Computed values

[r²SCAN+rVV10] SrPtBi2 [Cmmm]: D(EF) with spin-orbit interaction = 0.19 per eV per atom
[DFT (r2SCAN)] tetragonal Ni2Pt9Ti [P4/mmm]: D(EF) with spin-orbit interaction = 0.96 per eV per atom
[r²SCAN+rVV10] hexagonal AgBiEu [P63/mmc]: D(EF) with spin-orbit interaction = 0.25 per eV per atom
[DFT (r2SCAN)] tetragonal NiPPt5 [P4/mmm]: D(EF) with spin-orbit interaction = 0.51 per eV per atom
[DFT (r2SCAN)] monoclinic IrNa2O6Pa [C2/m]: D(EF) with spin-orbit interaction = 0.18 per eV per atom
[DFT (r2SCAN)] trigonal N2Pb3Sr9 [P-3m1]: D(EF) with spin-orbit interaction = 0.38 per eV per atom
[r²SCAN+rVV10] half-Heusler LaPtBi [F-43m]: D(EF) with spin-orbit interaction = 0.011 per eV per atom
[DFT (r2SCAN)] cubic neodymium iridate [Fd-3m] (remark: 4f levels left out): D(EF) with spin-orbit interaction = 0.33 per eV per atom
[DFT (r2SCAN)] tetragonal InIr2Zr [I4/mmm]: D(EF) with spin-orbit interaction = 0.24 per eV per atom
[DFT (r2SCAN)] orthorhombic CuPtZr2 [Amm2]: D(EF) with spin-orbit interaction = 0.68 per eV per atom, E_coh with spin-orbit coupling = 5.72 eV atom⁻¹
[DFT (r2SCAN)] monoclinic Ag3Ir2LiO6 [C2/m]: D(EF) with spin-orbit interaction = 0.09 per eV per atom
[r²SCAN+rVV10] MgGaBi [F-43m]: D(EF) with spin-orbit interaction = 0.019 per eV per atom
[r²SCAN+rVV10] tetragonal Bi5Sr8Te [I-4]: D(EF) with spin-orbit interaction = 0.38 per eV per atom
[r²SCAN+rVV10] Ba6IrN [C2/m]: D(EF) with spin-orbit interaction = 0.57 per eV per atom
[r²SCAN+rVV10] CsCl-type lead selenide: D(EF) with spin-orbit interaction = 0.37 per eV per atom
[DFT (r2SCAN)] Ba2ZrIrO6 [Fm-3m]: D(EF) with spin-orbit interaction = 0.22 per eV per atom